Simulation summary

With PBEsol, we obtain for Rh8CuNi [P4/mmm] (at 16 GPa) a reflectance R at λ = 589 nm of 81.71 %, a refractive index at a wavelength of 589 nm of 2.092, a refractive index at a wavelength of 193 nm of 0.851 and an imaginary refractive index (193 nm) of 2.079. Calculations on C5H6N2O4 [P-1] (P = 3 GPa) with PBEsol+D3(BJ) (remark: doubtful) yield a CBM effective mass of 2.70 m_e.